At the BEEF-vdW level, ordered HfTe0.5Se0.5 (Imma) shows a D(E) averaged from about 0.4 eV below to about 0.4 eV above E_F of 0.668 states/eV per atom and an energy relative to the composition-weighted average of HfTe and HfSe in their P4/nmm forms of 4.996 meV atom⁻¹. At the DFT-LDA level, Al3P2As (I-4m2) (remark: without LO-TO splitting) shows a maximum zone-center phonon frequency (no LO-TO splitting) of 446 cm^-1. According to DFT (PBEsol), ordered WSi1.75Ge0.25 (Imm2) has a cell volume per atom of 13.6 Å³/atom. According to HSE06 hybrid DFT, MgPt2In (P4/mmm) has a D(E) averaged from about 0.2 eV below to about 0.2 eV above E_F of 0.202 states/eV per atom, a mean Fermi velocity ⟨v_F⟩ of 11.84 10⁵ m/s, a Hill shear modulus of 65.40 GPa, an E_VRH of 171.7 GPa, a c11 of 213.9 GPa and a c12 of 113.2 GPa. At the HSE06 hybrid DFT level, NiWF6 (R-3) shows a ΔH_f of -2.49 eV atom⁻¹. At the r2SCAN meta-GGA level, Ga2B4As3Sb3 (P3m1) shows an a-axis length of 3.754 Å, a c of 18.56 Å, a crystal density of 5.667 g/cm^3 and a mean NN distance of 2.231 Å. At the HSE03 level, PbAu2ZnGa (P3m1) shows a theoretical E_g of 0.00 eV. At the DFT (PBEsol) level, PdNiCuSi (I-4m2) (remark: without LO-TO splitting) shows a maximum zone-center phonon frequency (no LO-TO splitting) of 276 cm^-1. As measured, In0.25Ga0.75Sb (alloy, F-43m) has a band gap of 0.5 eV (polycrystal, 300 K, electrical and optical). At the HSE06 hybrid DFT level, ordered In0.25Ga0.75Sb (P-43m) shows a theoretical smallest valence-to-conduction band gap at the same k-point of 0.445 eV and a hole conductivity effective mass (directional harmonic mean) of 0.065 m_e. At the PBEsol+D3(BJ) level, chalcopyrite Ga0.5Al0.5As (I-42d) shows a theoretical E_g of 1.27 eV. At the HSE06 hybrid DFT level, PbCd3Se2Te2 (Amm2) shows a theoretical E_g of 1.57 eV. At the BEEF-vdW level, ScTiZn (P4/nmm) shows a theoretical E_g of 0.00 eV.